DFT results

According to PBE, Hg<sub>4</sub>SSe<sub>2</sub>Te [#156] (in the Cd<sub>4</sub>SSe<sub>2</sub>Te lattice) has a G<sub>H</sub> of 12.16 GPa, a VRH Young's modulus of 33.60 GPa, a second-order elastic constant C<sub>11</sub> of 64.18 GPa, a second-order elastic constant C<sub>12</sub> of 42.28 GPa, a second-order elastic constant C<sub>13</sub> of 34.49 GPa and a second-order elastic constant C<sub>33</sub> of 76.27 GPa.

At the r2SCAN level, MoCSi [#107] (+1.6% (001) biaxial strain) (remark: without LO-TO splitting) shows a highest-frequency Γ mode without LO–TO splitting of 504 cm^-1.

According to PET-OMat-S (machine-learned potential), PdCo<sub>3</sub> [#187] has a G<sub>H</sub> of 81.92 GPa, a VRH Young's modulus of 213.2 GPa, a second-order elastic constant C<sub>11</sub> of 302.5 GPa, a second-order elastic constant C<sub>12</sub> of 135.8 GPa, a second-order elastic constant C<sub>13</sub> of 103.7 GPa and a second-order elastic constant C<sub>33</sub> of 318.7 GPa.

According to PBEsol, WAs [#109] has an atomic volume of 16.0 A^3/atom.